Pb substituting for Ag (Pb$_\text{Ag}$) in AgCaClSe in R$\bar{3}$m, #166 (substituted fraction x = 1/8) was studied in r2SCAN+rVV10, where its total magnetic moment per cell equals 0.949 μB and its largest single-site spin moment (m$_{max}$) equals 0.108 μB.
Within PBEsol+SOC, Ge substituting for Bi (Ge$_\text{Bi}$) (site 2 of 2) in Bi$_{2}$KNaO$_{12}$Ti$_{4}$ in Amm2, #38 (substituted fraction x = 1/4) is found to have a total magnetic moment per cell of 0.998 μB, a largest single-site spin moment (m$_{max}$) of 0.314 μB and a largest absolute orbital contribution to an atom's magnetic moment of 0.001 μB.